First-principles data

r²SCAN gives Sc4Hf3NbN8 (space group R-3m, No. 166) a Sc-3d N(EF) per eV per Sc atom of 0.26, a Hf-5d N(EF) per eV per Hf atom of 0.30, a Nb-4d N(EF) per eV per Nb atom of 1.24 and a N-2p N(EF) per eV per N atom of 0.097.
r²SCAN predicts that Nb2Cr4Ge3C3 (space group C2/c, No. 15) has a Nb-4d N(EF) per eV per Nb atom of 0.74, a Cr-3d N(EF) per eV per Cr atom of 0.93, a Ge-4s N(EF) per eV per Ge atom of 0.023, a Ge-4p N(EF) per eV per Ge atom of 0.14 and a C-2p N(EF) per eV per C atom of 0.082.
r²SCAN predicts that La8RhIr3Au4 (space group R-3m, No. 166) has a La-5d N(EF) per eV per La atom of 0.48, a La-4f N(EF) per eV per La atom of 0.054, a Rh-4d N(EF) per eV per Rh atom of 0.076, an Ir-5d N(EF) per eV per Ir atom of 0.078 and an Au-5d N(EF) per eV per Au atom of 0.026.
r²SCAN predicts that Ru2AlGe (space group P4/mmm) has a Ru-4d N(EF) per eV per Ru atom of 0.67, an Al-3p N(EF) per eV per Al atom of 0.097, a Ge-4s N(EF) per eV per Ge atom of 0.021 and a Ge-4p N(EF) per eV per Ge atom of 0.092.
r²SCAN gives ScMgZn10 (space group Pmmm, No. 47) a Sc-3d N(EF) per eV per Sc atom of 1.15 and a Zn-3d N(EF) per eV per Zn atom of 0.007.
r2SCAN+rVV10 gives RuSn6Bi2 (space group P-62m) a Ru-4d N(EF) per eV per Ru atom of 0.65, a Sn-5s N(EF) per eV per Sn atom of 0.10, a Sn-5p N(EF) per eV per Sn atom of 0.35, a Bi-6s N(EF) per eV per Bi atom of 0.058 and a Bi-6p N(EF) per eV per Bi atom of 0.36.
r²SCAN predicts that Ti2NbZn (space group P4/mmm, No. 123) has a Ti-3d N(EF) per eV per Ti atom of 0.92, a Nb-4d N(EF) per eV per Nb atom of 0.59 and a Zn-3d N(EF) per eV per Zn atom of 0.014.
r2SCAN+rVV10 predicts that SrNiSb (space group C2/m, No. 12) has a Sr-4d N(EF) per eV per Sr atom of 0.28, a Ni-3d N(EF) per eV per Ni atom of 1.00, a Sb-5s N(EF) per eV per Sb atom of 0.016 and a Sb-5p N(EF) per eV per Sb atom of 0.58.
r²SCAN gives Ni2SbTe (space group P-6m2, No. 187) a Ni-3d N(EF) per eV per Ni atom of 0.65, a Sb-5s N(EF) per eV per Sb atom of 0.12, a Sb-5p N(EF) per eV per Sb atom of 0.37, a Te-5s N(EF) per eV per Te atom of 0.062 and a Te-5p N(EF) per eV per Te atom of 0.39.
r²SCAN gives YPd3Sn2 (space group P63/mmc) an Y-4d N(EF) per eV per Y atom of 0.89, a Pd-4d N(EF) per eV per Pd atom of 0.26, a Sn-5s N(EF) per eV per Sn atom of 0.054 and a Sn-5p N(EF) per eV per Sn atom of 0.47.
r²SCAN predicts that YGeSi (space group Cmcm, No. 63) has an Y-4d N(EF) per eV per Y atom of 0.53, a Ge-4s N(EF) per eV per Ge atom of 0.033, a Ge-4p N(EF) per eV per Ge atom of 0.43 and a Si-3p N(EF) per eV per Si atom of 0.21.
r²SCAN gives CaCu2BS4 (space group I-42m) a Ca-3d N(EF) per eV per Ca atom of 0.060, a Cu-3d N(EF) per eV per Cu atom of 0.72, a B-2p N(EF) per eV per B atom of 0.051 and a S-3p N(EF) per eV per S atom of 0.52.
r²SCAN gives Ag3In5 (space group P63/mcm, No. 193) an Ag-4d N(EF) per eV per Ag atom of 0.042, an In-5s N(EF) per eV per In atom of 0.12 and an In-5p N(EF) per eV per In atom of 0.28.
r²SCAN gives Y4AuGa12 (space group Im-3m, No. 229) an Y-4d N(EF) per eV per Y atom of 0.43, an Au-5d N(EF) per eV per Au atom of 0.063, a Ga-4s N(EF) per eV per Ga atom of 0.067 and a Ga-4p N(EF) per eV per Ga atom of 0.20.
r²SCAN gives AgAu4Zn2Si (space group R-3m) an Ag-4d N(EF) per eV per Ag atom of 0.040, an Au-5d N(EF) per eV per Au atom of 0.084, a Zn-3d N(EF) per eV per Zn atom of 0.005 and a Si-3p N(EF) per eV per Si atom of 0.42.
r2SCAN+rVV10 predicts that La6P5Te (space group C2/m) has a La-5d N(EF) per eV per La atom of 0.31, a La-4f N(EF) per eV per La atom of 0.035, a P-3p N(EF) per eV per P atom of 0.053, a Te-5s N(EF) per eV per Te atom of 0.001 and a Te-5p N(EF) per eV per Te atom of 0.042.